Simulation summary

transition-state theory on optB88-vdW//r2SCAN+rVV10 gives the reaction OH* + OctPO3H2 → C8H18O3P* + H2O (with further changes of bonds; OctPO3H2 = octylphosphonic acid) on amorphous HfO2 with 6.7 OH per nm² (2.39 nm² cell, gas at 10 Pa) (remark: r2SCAN+rVV10 missed its lab check on sticking probabilities; a lower path may exist; no saddle was found; one patch of a glass that a learned potential made; other bonds change too; with estimated vibrations) a log10 of the net rate per site in s⁻¹, ignoring competing reactions (150 °C) of 4.3, a log10 of the net rate per site in s⁻¹, ignoring competing reactions (250 °C) of 4.2, a log10 of the net rate per site in s⁻¹, ignoring competing reactions (350 °C) of 4.2 and a log10 of the net rate per site in s⁻¹, ignoring competing reactions (450 °C) of 4.1.
transition-state theory on ωB97M-V//r2SCAN+rVV10 predicts that the reaction O-H* + Ru(EtCp)(NC4H4) → O-Ru(EtCp)* + pyrrole (Ru(EtCp)(NC4H4) = (ethylcyclopentadienyl)(pyrrolyl)ruthenium) at a full inhibitor layer of (dimethylamino)trimethylsilane (bound by SiMe3(NMe2) + H* → SiC3H9* + C2H7N; 2.8 per nm²), less one molecule per cell, on non-crystalline SiO2 with 4.1 surface OH groups per square nanometer (surface cell area 1.45 nm², p = 10 Pa) (remark: not checked against measurements; from a constrained structure, not a true saddle; one patch of a glass that a learned potential made; the slab has a lower form; the top may be a constrained point on the way into the layer; with estimated vibrations) has a Arrhenius activation energy of the reaction from the adsorbed state (250 °C) of 1.18 eV, a log10 of the rate constant of the reaction from the adsorbed state in s⁻¹ (250 °C) of 0.5, a log10 of the reverse rate constant in s⁻¹ (250 °C) of 6.1 and a log10 of the reaction probability per collision (250 °C) of -10.7.